Computed values

compound, space group, system, method, density of states within about 0.2 eV of the Fermi level [states/eV per atom], energy relative to the unstrained cell [meV/atom], "mean in-plane stress, positive in tension [GPa]"
TiSnPtSe₆, P3m1, (0001) in-plane biaxial strain of +1.2%, r2SCAN+D3(BJ), 0.166, 3.108, 1.737